Calculations on monoclinic C₇H₂Cl₃N (No. 14) with r2SCAN+rVV10 yield an EFG Vzz (N) of -1.57 ×10²¹ V/m², an asymmetry parameter η of the N EFG tensor of 0.93, a N quadrupolar coupling magnitude of 0.777 MHz and a highest zero-field quadrupole resonance frequency of the N nuclei of 0.764 MHz.

With r2SCAN meta-GGA, we obtain for Fr2Na3H5 (C2/m) a me* (DOS) of 0.91 mₑ, a 300 K effective density of conduction-band states NC of 2.2e+19 per cm³, an energy difference between the first and second conduction bands of 0.37 eV, a hole effective mass mp* of 3.3 mₑ, a hole density-of-states effective mass of 6.3 mₑ and an effective density of states at the valence band edge at room temperature of 4e+20 per cm³.